Task: estimate the r²SCAN+rVV10 result for Au_4 cluster on the clean TiN(100) surface (minimum-energy configuration found, non-reacted with the surface) (remark: this method missed its lab check; a larger cell may hold a lower, longer shape).
Answer: energy per metal atom referenced to the bulk phase of the metal 0.74 eV, per-atom atomisation energy of the adsorbed cluster into gas-phase atoms, leaving the clean slab 3.08 eV and E_frag (2 + 2 atoms, fragments adsorbed) 0.84 eV

Task: estimate the RPBE result for palladium cluster (n = 4) on a bare theta-phase TaN(0001) substrate with an tantalum-terminated surface (minimum-energy configuration found, non-reacted with the surface) (remark: the same calculation in r2SCAN+rVV10 missed its lab check; a larger cell may hold a lower, longer shape; this method wrongly makes the bulk metal magnetic).
Answer: energy per metal atom referenced to the bulk phase of the metal -1.21 eV